Computed values

r2SCAN shifted to the HSE06 gap run on AgTi4(PO4)6 (P-1) finished: calculated absorption onset energy minus bandgap = 0.16 eV, direct absorption edge (α = 10 μm⁻¹) = 1.51 eV, absorption coefficient at 589 nm from direct transitions = 9.8 per μm, ideal solar conversion efficiency of a 0.5 micron thick PV cell without phonon-assisted absorption = 28.3 %
r2SCAN+rVV10 shifted to the HSE06 gap run on monoclinic Gd4Se3S4 (C2/m) finished: calculated absorption onset energy minus bandgap = 0.30 eV, direct absorption edge (α = 10 μm⁻¹) = 3.27 eV, absorption coefficient at 589 nm from direct transitions = 0.00 per μm, ideal solar conversion efficiency of a 0.5 micron thick PV cell without phonon-assisted absorption = 5.0 %
r2SCAN shifted to the HSE06 gap run on orthorhombic RhCsF5 (Imma) finished: calculated absorption onset energy minus bandgap = 0.70 eV, direct absorption edge (α = 10 μm⁻¹) = 3.39 eV, absorption coefficient at 589 nm from direct transitions = 0.00 per μm, ideal solar conversion efficiency of a 0.5 micron thick PV cell without phonon-assisted absorption = 2.1 %
r2SCAN+rVV10 shifted to the HSE06 gap run on triclinic PdTlH2F8 (P-1) finished: calculated absorption onset energy minus bandgap = 0.25 eV, direct absorption edge (α = 10 μm⁻¹) = 2.98 eV, absorption coefficient at 589 nm from direct transitions = 0.00 per μm, ideal solar conversion efficiency of a 0.5 micron thick PV cell without phonon-assisted absorption = 6.0 %